Compound & Space group & System & Method & Calculated band gap [eV] & experiment \\
\hline
PtSe2 & P-3m1 & on the r2SCAN structure & G0W0@PBE & 0.69 & PtSe2 (1T, P-3m1): band gap = 0.62 eV (film, bilayer, scanning tunneling spectroscopy) \\
beta-silver monoiodide & - & lattice parameters and atomic positions from r2SCAN+rVV10 & evGW0 & 3.37 & band gap = 2.8 eV (wurtzite, 300 K) \\
AgCu$_2$SbSe$_4$ & I$\bar{4}$2m & - & GW (G0W0@HSE06) & 0.34 & - \\
AgNb$_3$O$_8$ & Ibam & - & GW (G0W0@r2SCAN) & 3.47 & - \\
Ca$_{16}$Si$_{17}$N$_{34}$ & F$\bar{4}$3m & - & HSE06 & 0.11 & - \\
Fr$_2$CoCrS$_4$ & Fddd & - & HSE06 & 1.24 & - \\
MgCoMn3O8 & Cm & - & HSE06 & 1.86 & - \\
KCm$_2$F$_8$ & C2/m & - & HSE06 & 0.13 & - \\
double perovskite La2CoFeO6 & P21/c & - & HSE06 & 2.93 & - \\
Cs$_2$AgF$_4$ & Cmce & structure from r2SCAN relaxation & PBEsol+DMFT at 600 K, paramagnetic & 4.20 & Cs2AgF4 (phase not stated): optical gap = 2.2 eV (charge-transfer absorption, optical absorption) \\
Li$_6$AgBr$_8$ & Fm$\bar{3}$m & - & HSE06 & 0.17 & - \\